an isolated pair of neutral Ti and Ir atoms, lowest electronic state found, relative to the separate atoms / scalar-relativistic CCSD(T) (remark: not checked against measurements; lacks spin-orbit coupling, which matters here) / interaction energy (1.6 Å apart) -0.722 eV / interaction energy (1.8 Å apart) -4.238 eV
single gas-phase pair of neutral Os atoms, lowest electronic state found, relative to the separated-atom limit / scalar-relativistic LDA (remark: not checked against measurements) / interaction energy (0.45 Å apart) 7575.1 eV / interaction energy (0.5 Å apart) 5316.2 eV / interaction energy (0.6 Å apart) 2683.6 eV / interaction energy (0.7 Å apart) 1463.2 eV / interaction energy (0.8 Å apart) 831.8 eV / interaction energy (0.9 Å apart) 484.5 eV
isolated neutral S–K atom pair, lowest electronic state found, relative to the separated-atom limit / scalar-relativistic CCSD(T) (remark: not checked against measurements) / interaction energy (1.6 Å apart) 7.774 eV / interaction energy (1.8 Å apart) 2.875 eV / interaction energy (2 Å apart) 0.114 eV / interaction energy (2.2 Å apart) -1.346 eV
an isolated pair of neutral Mg and Co atoms, lowest electronic state found, relative to the separate atoms / scalar-relativistic PBE0 (remark: not checked against measurements) / interaction energy (1 Å apart) 52.73 eV / interaction energy (1.1 Å apart) 33.17 eV / interaction energy (1.2 Å apart) 21.56 eV / interaction energy (1.3 Å apart) 14.50 eV / interaction energy (1.4 Å apart) 9.936 eV / interaction energy (1.5 Å apart) 6.854 eV
an isolated pair of neutral Ti and V atoms, lowest electronic state found, relative to the separate atoms / scalar-relativistic LDA (remark: not checked against measurements) / interaction energy (1.8 Å apart) -4.751 eV
isolated neutral Ba–Ta atom pair, lowest electronic state found, relative to the separated-atom limit / scalar-relativistic Hartree-Fock (remark: not checked against measurements; lacks spin-orbit coupling, which matters here) / interaction energy (1.2 Å apart) 143.2 eV / interaction energy (1.3 Å apart) 97.23 eV / interaction energy (1.4 Å apart) 65.90 eV / interaction energy (1.5 Å apart) 45.11 eV / interaction energy (1.6 Å apart) 30.71 eV / interaction energy (1.8 Å apart) 14.14 eV
isolated neutral K–Ni atom pair, lowest electronic state found, relative to the separated-atom limit / scalar-relativistic MP2 (remark: not checked against measurements) / interaction energy (0.5 Å apart) 1014.5 eV / interaction energy (0.6 Å apart) 539.4 eV / interaction energy (0.7 Å apart) 293.3 eV / interaction energy (0.8 Å apart) 168.4 eV / interaction energy (0.9 Å apart) 101.4 eV / interaction energy (1 Å apart) 62.52 eV
isolated neutral Fe–Te atom pair, lowest electronic state found, relative to the separated-atom limit / scalar-relativistic r²SCAN (remark: not checked against measurements) / interaction energy (1.3 Å apart) 42.07 eV / interaction energy (1.4 Å apart) 26.87 eV / interaction energy (1.5 Å apart) 16.50 eV / interaction energy (1.6 Å apart) 9.411 eV / interaction energy (1.8 Å apart) 1.590 eV / interaction energy (2 Å apart) -1.641 eV
isolated neutral Cs–Lu atom pair, lowest electronic state found, relative to the separated-atom limit / scalar-relativistic CCSD(T) (remark: not checked against measurements) / interaction energy (1.2 Å apart) 137.9 eV / interaction energy (1.3 Å apart) 95.71 eV / interaction energy (1.4 Å apart) 66.73 eV / interaction energy (1.5 Å apart) 46.78 eV / interaction energy (1.6 Å apart) 33.36 eV / interaction energy (1.8 Å apart) 17.36 eV
an isolated pair of neutral Rh and Ir atoms, lowest electronic state found, relative to the separate atoms / scalar-relativistic CCSD(T) (remark: not checked against measurements; lacks spin-orbit coupling, which matters here) / interaction energy (1.1 Å apart) 148.4 eV / interaction energy (1.2 Å apart) 89.53 eV / interaction energy (1.3 Å apart) 53.49 eV / interaction energy (1.4 Å apart) 31.49 eV / interaction energy (1.5 Å apart) 18.07 eV / interaction energy (1.6 Å apart) 9.519 eV
isolated neutral Cu–As atom pair, lowest electronic state found, relative to the separated-atom limit / scalar-relativistic PBE0 (remark: not checked against measurements) / interaction energy (1.2 Å apart) 36.38 eV / interaction energy (1.3 Å apart) 22.05 eV / interaction energy (1.4 Å apart) 13.02 eV / interaction energy (1.5 Å apart) 7.252 eV / interaction energy (1.6 Å apart) 3.548 eV / interaction energy (1.8 Å apart) -0.294 eV
isolated neutral Mn–I atom pair, lowest electronic state found, relative to the separated-atom limit / scalar-relativistic ωB97M-V (remark: not checked against measurements) / interaction energy (0.7 Å apart) 650.9 eV / interaction energy (0.8 Å apart) 405.9 eV / interaction energy (0.9 Å apart) 262.1 eV / interaction energy (1 Å apart) 170.6 eV / interaction energy (1.1 Å apart) 110.5 eV / interaction energy (1.2 Å apart) 73.26 eV
isolated neutral Sn–Bi atom pair, lowest electronic state found, relative to the separated-atom limit / scalar-relativistic r²SCAN (remark: not checked against measurements) / interaction energy (0.4 Å apart) 8970.2 eV / interaction energy (0.45 Å apart) 6306.2 eV / interaction energy (0.5 Å apart) 4591.8 eV / interaction energy (0.6 Å apart) 2595.7 eV / interaction energy (0.7 Å apart) 1513.2 eV / interaction energy (0.8 Å apart) 917.2 eV
isolated neutral Si–Se atom pair, lowest electronic state found, relative to the separated-atom limit / scalar-relativistic Hartree-Fock (remark: not checked against measurements) / interaction energy (1.8 Å apart) -2.034 eV / interaction energy (2 Å apart) -3.215 eV
isolated neutral Sr–Hg atom pair, lowest electronic state found, relative to the separated-atom limit / scalar-relativistic ωB97M-V (remark: not checked against measurements) / interaction energy (0.35 Å apart) 10310.6 eV / interaction energy (0.4 Å apart) 7112.3 eV / interaction energy (0.45 Å apart) 4998.3 eV / interaction energy (0.5 Å apart) 3554.9 eV / interaction energy (0.6 Å apart) 1930.3 eV / interaction energy (0.7 Å apart) 1131.5 eV
an isolated pair of neutral H and Cs atoms, lowest electronic state found, relative to the separate atoms / scalar-relativistic LDA (remark: not checked against measurements) / interaction energy (0.25 Å apart) 734.5 eV / interaction energy (0.3 Å apart) 495.8 eV / interaction energy (0.35 Å apart) 347.4 eV / interaction energy (0.4 Å apart) 252.7 eV / interaction energy (0.45 Å apart) 189.6 eV / interaction energy (0.5 Å apart) 145.8 eV